Calculated properties

Within HSE06+D3, C8H6O4S2W (P-1, #2) (under 3 GPa) is found to have a calculated minimum direct band gap of 2.322 eV and a direction-averaged hole mass mh (harmonic mean) of 3.121 mₑ.
Within HSE06+D3(BJ), C6H8O2 (C2/c, #15) is found to have a calculated minimum direct band gap of 3.674 eV.
Sc3AsS3 (Cm, #8) was studied in GW (G₀W₀@r2SCAN), where its calculated minimum direct band gap equals 3.421 eV and its median optical excitation energy equals 6.220 eV.
Within B3PW91, ScBiS3 (P-1) is found to have a calculated minimum direct band gap of 2.835 eV.
Within HSE, Ga2F3 (C2/m, #12) (under 8 GPa) is found to have a calculated minimum direct band gap of 3.600 eV.
Within HSE, Cs2TlBiCl6 (Fm-3m, #225) is found to have a calculated minimum direct band gap of 2.885 eV.
Within DD-r2SCANH, Ba2PbMoO6 (C2/m, #12) is found to have a calculated minimum direct band gap of 2.595 eV.
Within GGA-PBEsol, Ga7P3As3Sb (Imm2, #44) is found to have a calculated minimum direct band gap of 0.528 eV.
Within DFT-LDA, ordered Cd0.6Hg0.4Te (Imm2, #44) (remark: doubtful: the gap is so narrow that the bands may be crossed or inverted) is found to have a calculated minimum direct band gap of 0.110 eV.
InSb3S2Te4 (Pm, #6) ((001) biaxial strain, ε = -1%) was studied in TASK, where its calculated minimum direct band gap equals 1.038 eV.
PbTaNO2 (P4mm, #99) was studied in HISS+SOC, where its calculated minimum direct band gap equals 2.624 eV and its direction-averaged hole mass mh (harmonic mean) equals 0.324 mₑ.
Sr2AlNbO6 (strontium aluminum niobate) (C2/m, #12) (fixed Sr2TiNbO6 cell) was studied in DFT-LDA, where its calculated minimum direct band gap equals 2.972 eV.
La3NbO7 (Pnma) (+1.2% biaxial strain in the (100) plane) was studied in evGW0@r2SCAN, where its calculated minimum direct band gap equals 5.111 eV.
C16H6S6 (C2/c, #15) (under 1.5 GPa) was studied in DD-r2SCANH, where its calculated minimum direct band gap equals 2.676 eV.
Within DD-r2SCANH, C4H10Se (P21, #4) (under 1 GPa) is found to have a calculated minimum direct band gap of 6.182 eV.
C2H6Cd (P21/c) was studied in optB88-vdW, where its calculated minimum direct band gap equals 3.942 eV.
Na2YBiO4 (P2/m, #10) was studied in DFT-LDA, where its calculated minimum direct band gap equals 2.306 eV.
Within r2SCAN+rVV10, CH7P7O4 (Pc, #7) is found to have a calculated minimum direct band gap of 1.695 eV.
Within SCAN, AgCuAl2S4 (I-42m, #121) is found to have a calculated minimum direct band gap of 1.812 eV.
Within HSE, Cd2Hg3ZnS6 (Cm) (at 4 GPa) is found to have a calculated minimum direct band gap of 1.385 eV.
CH7N7O4 (Pc, #7) ((001) biaxial strain, ε = -3%) was studied in HSE06+D3(BJ), where its calculated minimum direct band gap equals 3.999 eV, its direction-averaged hole mass mh (harmonic mean) equals 4.259 mₑ, its energy relative to the unstrained structure equals 0.655 meV per atom and its half-trace of the in-plane stress tensor (compression negative) equals -0.400 GPa.
Within HSE, CaMg2BN3 (I4/mmm) is found to have a calculated minimum direct band gap of 1.666 eV.
C14H10P4 (P-1, #2) was studied in revPBE0, where its calculated minimum direct band gap equals 3.613 eV.
CH4N2Se (P-421m, #113) ((001) biaxial strain, ε = +1%) was studied in r2SCAN+D4, where its calculated minimum direct band gap equals 3.951 eV.